Computed values

| Crystal | Case | Method | Remark | Result |
|---|---|---|---|---|
| amorphous indium-zinc oxide (1:3 In:Zn) | Zn atom (bonded to 4 O; 3.85 Å from the defect) at an O vacancy (charge +2; the missing O was bonded to 4 Zn; nearest metals Zn at 1.8 Å, Zn at 1.9 Å, Zn at 2.0 Å, Zn at 2.1 Å and Zn at 3.0 Å) | LAK on r2SCAN geometries | such values missed their lab check; a learned potential made the glass | QCC C_Q for Zn-67 -21.2 MHz |
| amorphous gallium-zinc oxide (1:5 Ga:Zn) | Zn atom (bonded to 4 O; 3.82 Å from the defect) at an O vacancy holding one H (charge +1; as H on metal; the missing O was bonded to 1 Ga and 2 Zn; nearest metals Ga at 1.7 Å, Zn at 1.9 Å, Zn at 2.1 Å, Ga at 3.2 Å and Zn at 3.2 Å) | HSE06 on r2SCAN geometries | such values missed their lab check; a learned potential made the glass; the sign means little, as η is near 1 | QCC C_Q for Zn-67 25.5 MHz |
| amorphous indium-zinc oxide (1:5 In:Zn) | Zn atom (bonded to 4 O; 2.79 Å from the defect) at interstitial H (charge -1; as H on metal; nearest metals In at 1.8 Å, Zn at 1.8 Å, Zn at 2.8 Å, Zn at 2.9 Å and Zn at 3.0 Å) | LAK on r2SCAN geometries | such values missed their lab check; a learned potential made the glass; usually not the lowest form at this charge | QCC C_Q for Zn-67 22.3 MHz |
| amorphous indium gallium zinc oxide with an atomic ratio of In:Ga:Zn = 10:1:1 | Zn atom (bonded to 4 O and 1 H; to 4 O without the defect; 1.87 Å from the defect) at an O vacancy holding two H (charge +2; as one H on metal and a hydroxyl; the missing O was bonded to 2 Ga and 1 Zn; nearest metals Ga at 1.8 Å, Zn at 1.9 Å, Ga at 2.8 Å, Ga at 3.2 Å and In at 3.5 Å) | HSE06 on r2SCAN geometries | such values missed their lab check; a learned potential made the glass | QCC C_Q for Zn-67 5.8 MHz |
| amorphous gallium-zinc oxide (1:1 Ga:Zn) | Zn atom (bonded to 4 O at 1.92 to 2.02 Å) (the lower in coupling of 2 such), defect-free, melt-quenched sample 4 | r2SCAN | such values missed their lab check; a learned potential made the glass | QCC C_Q for Zn-67 -19.8 MHz; quadrupole asymmetry parameter η 0.71 |
| amorphous indium gallium zinc oxide with an atomic ratio of In:Ga:Zn = 3:2:1 | Zn atom (bonded to 5 O; 3.06 Å from the defect) at an O vacancy with one H 2.9 Å away (charge -1; as H on metal; the missing O was bonded to 1 In, 1 Ga and 2 Zn; the metals nearest to the vacant site are Ga at 1.7 Å, In at 1.9 Å, Zn at 2.2 Å, Zn at 2.3 Å and In at 3.6 Å) | HSE06 on r2SCAN geometries | such values missed their lab check; a learned potential made the glass; it may ionize in a larger cell; metals trap two of the electrons, and in HSE06 such forms are almost never as stable as charge +1 | QCC C_Q for Zn-67 -11.7 MHz |
| amorphous indium gallium zinc oxide with an atomic ratio of In:Ga:Zn = 5:1:6 | Zn atom (neighbours O at 2.00, 2.01, 2.09 and 2.21 Å; H at 1.71 Å; nearest metal Zn at 2.85 Å; 1.71 Å from the defect) at interstitial H (charge -1; as H on metal; nearest metals Zn at 1.7 Å, In at 1.9 Å, Zn at 2.2 Å, Zn at 3.3 Å and Zn at 3.3 Å) | r2SCAN | such values missed their lab check; a learned potential made the glass; usually not the lowest form at this charge | QCC C_Q for Zn-67 17.8 MHz; quadrupole asymmetry parameter η 0.69 |
| amorphous indium gallium zinc oxide with an atomic ratio of In:Ga:Zn = 1:4:1 | Zn atom (bonded to 4 O and 1 H; to 5 O without the defect; 1.79 Å from the defect) at an O vacancy holding one H (charge +1; as H on metal; the missing O was bonded to 1 In, 1 Ga and 2 Zn; nearest metals Zn at 1.9 Å, Zn at 1.9 Å, In at 2.2 Å, Ga at 2.5 Å and Ga at 3.6 Å) | HSE06 on r2SCAN geometries | such values missed their lab check; a learned potential made the glass | QCC C_Q for Zn-67 -20.1 MHz |
| amorphous indium-zinc oxide (2:1 In:Zn) | Zn atom (bonded to 4 O; 3.53 Å from the defect) at an O vacancy holding one H (charge +1; as H on metal; the missing O was bonded to 3 In; nearest metals In at 1.7 Å, In at 2.0 Å, In at 3.3 Å, Zn at 3.5 Å and In at 3.6 Å) | LAK on r2SCAN geometries | such values missed their lab check; a learned potential made the glass; includes a lasting rearrangement of the glass | QCC C_Q for Zn-67 7.1 MHz |
| amorphous Ga-Zn oxide (Ga:Zn = 1:2) | Zn atom (bonded to 4 O; 2.94 Å from the defect) at an O vacancy holding two H (charge +2; as one H on metal and a hydroxyl; the missing O was bonded to 1 Ga and 3 Zn; nearest metals Zn at 1.7 Å, Zn at 2.0 Å, Zn at 2.9 Å, Ga at 3.0 Å and Zn at 3.1 Å) | HSE06 on r2SCAN geometries | such values missed their lab check; a learned potential made the glass; includes a lasting rearrangement of the glass | QCC C_Q for Zn-67 20.3 MHz |
| amorphous indium gallium zinc oxide with an atomic ratio of In:Ga:Zn = 3:1:1 | Zn atom (bonded to 4 O at 1.88 to 2.05 Å), defect-free, melt-quenched sample 7 | r2SCAN | such values missed their lab check; a learned potential made the glass | QCC C_Q for Zn-67 32.1 MHz; quadrupole asymmetry parameter η 0.65 |
| amorphous gallium-zinc oxide (2:1 Ga:Zn) | Zn atom (bonded to 4 O; 3.94 Å from the defect) at an O vacancy (charge 0; the missing O was bonded to 2 Ga and 1 Zn; nearest metals Ga at 1.4 Å, Zn at 1.7 Å, Ga at 1.8 Å, Zn at 3.3 Å and Ga at 3.5 Å) | r2SCAN | such values missed their lab check; a learned potential made the glass | QCC C_Q for Zn-67 19.6 MHz; quadrupole asymmetry parameter η 0.33 |
| amorphous indium gallium zinc oxide with an atomic ratio of In:Ga:Zn = 1:1:4 | Zn atom (bonded to 5 O; 3.98 Å from the defect) at an O vacancy (charge +2; the missing O was bonded to 2 In and 2 Zn; nearest metals Zn at 2.2 Å, Zn at 2.2 Å, Ga at 2.7 Å, In at 2.8 Å and In at 2.9 Å) | LAK on r2SCAN geometries | such values missed their lab check; a learned potential made the glass | QCC C_Q for Zn-67 33.3 MHz |
| amorphous InGaZnO$_{4}$ (a-InGaZnO$_{4}$) | Zn atom (bonded to 4 O; 2.82 Å from the defect) at interstitial H (charge +1; as a hydroxyl; nearest metals Zn at 2.6 Å, In at 2.6 Å, Ga at 2.6 Å, In at 2.7 Å and Zn at 2.8 Å) | LAK on r2SCAN geometries | such values missed their lab check; a learned potential made the glass; includes a lasting rearrangement of the glass | QCC C_Q for Zn-67 24.4 MHz |
| amorphous In-Zn oxide (In:Zn = 1:1) | Zn atom (bonded to 4 O; 2.53 Å from the defect) at interstitial H (charge -1; as a hydroxyl; nearest metals Zn at 2.3 Å, Zn at 2.5 Å, In at 2.8 Å, Zn at 3.3 Å and In at 3.3 Å) | LAK on r2SCAN geometries | such values missed their lab check; a learned potential made the glass; it may ionize in a larger cell; metals trap two of the electrons, and in HSE06 such forms are almost never as stable as charge +1 | QCC C_Q for Zn-67 20.5 MHz |
| amorphous indium gallium zinc oxide with an atomic ratio of In:Ga:Zn = 5:1:3 | Zn atom (bonded to 5 O; 3.49 Å from the defect) at an O vacancy (charge 0; the missing O was bonded to 2 In and 2 Zn; nearest metals Zn at 1.5 Å, In at 1.9 Å, In at 2.0 Å, Zn at 2.9 Å and Zn at 3.5 Å) | r2SCAN | such values missed their lab check; a learned potential made the glass; the structure isn't a minimum in HSE06 | QCC C_Q for Zn-67 18.3 MHz; quadrupole asymmetry parameter η 0.53 |
| amorphous indium gallium zinc oxide with an atomic ratio of In:Ga:Zn = 4:1:1 | Zn atom (bonded to 4 O and 1 H; to 4 O without the defect; 1.84 Å from the defect) at interstitial H (charge -1; as H on metal; nearest metals Ga at 1.6 Å, Zn at 1.8 Å, In at 2.5 Å, Zn at 2.7 Å and Ga at 3.1 Å) | r2SCAN | such values missed their lab check; a learned potential made the glass; usually not the lowest form at this charge; includes a lasting rearrangement of the glass | QCC C_Q for Zn-67 -17.6 MHz; quadrupole asymmetry parameter η 0.44 |
| amorphous indium gallium zinc oxide with an atomic ratio of In:Ga:Zn = 1:1:2 | Zn atom (bonded to 4 O; 2.46 Å from the defect) at interstitial H (charge -1; as a hydroxyl; nearest metals Zn at 2.4 Å, Zn at 2.5 Å, Zn at 2.6 Å, Zn at 2.7 Å and In at 2.8 Å) | r2SCAN | such values missed their lab check; a learned potential made the glass; it may ionize in a larger cell; metals trap two of the electrons, and in HSE06 such forms are almost never as stable as charge +1 | QCC C_Q for Zn-67 -25.4 MHz; quadrupole asymmetry parameter η 0.53 |
| amorphous indium gallium zinc oxide with an atomic ratio of In:Ga:Zn = 2:1:3 | Zn atom (bonded to 5 O; 3.18 Å from the defect) at an O vacancy holding one H (charge +1; as H on metal; the missing O was bonded to 2 In and 1 Ga; nearest metals In at 2.1 Å, In at 2.3 Å, Ga at 2.7 Å, Zn at 3.0 Å and Ga at 3.2 Å) | HSE06 on r2SCAN geometries | such values missed their lab check; a learned potential made the glass; includes a lasting rearrangement of the glass | QCC C_Q for Zn-67 25.2 MHz |
| amorphous indium gallium zinc oxide with an atomic ratio of In:Ga:Zn = 1:3:2 | Zn atom (bonded to 3 O; 3.14 Å from the defect) at an O vacancy holding one H (charge -1; as H on metal; the missing O was bonded to 2 In, 1 Ga and 1 Zn; nearest metals Ga at 2.1 Å, In at 2.2 Å, Zn at 2.2 Å, In at 2.4 Å and Zn at 3.2 Å) | HSE06 on r2SCAN geometries | such values missed their lab check; a learned potential made the glass; it may ionize in a larger cell; metals trap two of the electrons, and in HSE06 such forms are almost never as stable as charge +1; the sign means little, as η is near 1 | QCC C_Q for Zn-67 -48.7 MHz |
| amorphous indium-zinc oxide (1:2 In:Zn) | Zn atom (bonded to 4 O and 1 H; to 4 O without the defect; 2.13 Å from the defect) at an O vacancy holding one H (charge +1; as H on metal; the missing O was bonded to 2 In and 2 Zn; nearest metals Zn at 2.0 Å, In at 2.1 Å, Zn at 2.1 Å, In at 2.5 Å and Zn at 2.9 Å) | r2SCAN | such values missed their lab check; a learned potential made the glass | QCC C_Q for Zn-67 31.2 MHz; quadrupole asymmetry parameter η 0.30 |
| amorphous indium gallium zinc oxide with an atomic ratio of In:Ga:Zn = 1:2:1 | Zn atom (bonded to 4 O; 2.70 Å from the defect) at an O vacancy holding one H (charge -1; as H on metal; the missing O was bonded to 1 In and 2 Ga; nearest metals Ga at 1.9 Å, In at 2.0 Å, Ga at 2.5 Å, Zn at 2.7 Å and In at 3.1 Å) | LAK on r2SCAN geometries | such values missed their lab check; a learned potential made the glass; metals trap two of the electrons, and in HSE06 such forms are almost never as stable as charge +1; includes a lasting rearrangement of the glass | QCC C_Q for Zn-67 13.2 MHz |
| amorphous In-Zn oxide (In:Zn = 5:1) | Zn atom (bonded to 4 O at 1.90 to 2.19 Å), defect-free, quenched sample 7 | HSE06 on r2SCAN geometries | such values missed their lab check; a learned potential made the glass | QCC C_Q for Zn-67 29.7 MHz |
| amorphous indium gallium zinc oxide with an atomic ratio of In:Ga:Zn = 3:1:2 | Zn atom (bonded to 5 O; 3.76 Å from the defect) at an O vacancy with one H 2.0 Å away (charge -1; as H on metal; the missing O was bonded to 3 In; the metals nearest to the vacant site are In at 1.7 Å, In at 1.7 Å, In at 2.2 Å, Ga at 3.6 Å and Ga at 3.6 Å) | HSE06 on r2SCAN geometries | such values missed their lab check; a learned potential made the glass; metals trap two of the electrons, and in HSE06 such forms are almost never as stable as charge +1 | QCC C_Q for Zn-67 12.3 MHz |
| amorphous indium gallium zinc oxide with an atomic ratio of In:Ga:Zn = 2:1:1 | Zn atom (bonded to 4 O at 1.91 to 2.04 Å), defect-free, melt-quenched sample 8 | HSE06 on r2SCAN geometries | such values missed their lab check; a learned potential made the glass | QCC C_Q for Zn-67 14.2 MHz |
| amorphous indium gallium zinc oxide with an atomic ratio of In:Ga:Zn = 1:3:6 | Zn atom (bonded to 4 O; 3.60 Å from the defect) at an O vacancy holding one H (charge -1; as H on metal; the missing O was bonded to 4 Zn; nearest metals Zn at 1.6 Å, Zn at 1.8 Å, Zn at 1.8 Å, Zn at 2.3 Å and Zn at 3.1 Å) | HSE06 on r2SCAN geometries | such values missed their lab check; a learned potential made the glass; metals trap two of the electrons, and in HSE06 such forms are almost never as stable as charge +1; the sign means little, as η is near 1 | QCC C_Q for Zn-67 -28.3 MHz |